crystal, space group, functional, electron effective mass [m_e]
BiCdO₂Br, "P2₁/m, #11", r2SCAN+rVV10, 0.54
BaLa4Cu5O12, P4/m, r2SCAN, 1.20
Ca₄MgSi₂N₆, "Fddd, #70", r2SCAN, 0.50
C₁₁H₁₃NO, "P2₁, #4", r2SCAN+rVV10, 9.70
C₁₁H₈AgN₃O₃S, "P-1, #2", r2SCAN+rVV10, 14.00
6H-Ba₄Sb₂O₉, -, r2SCAN, 0.43
PtO, P42/mmc, HSE06 + spin-orbit coupling, 1.10
Cm₂SeF₄, "R-3m, #166", r2SCAN, 31.00
NaNi₂(SeO₄)₂(OH)·H₂O, "Cm, #8", r2SCAN+U, 0.61
Rb₂InGaBr₆, "Fm-3m, #225", r2SCAN+rVV10, 0.25
RbTl₂VBr₆, "R-3, #148", r2SCAN+U+rVV10, 6.00
SrLaAuSe2S, Cmcm, r2SCAN+rVV10, 0.28
Bi6ZnO8(SO4)2, C2, r2SCAN, 0.66
NaCoRhF6, P312, r2SCAN+U, 6.30
C₂₄H₁₀F₁₀Hg, "P-1, #2", r2SCAN+rVV10, 6.30
Mn2SnF8, C2/m, r2SCAN+U, 0.59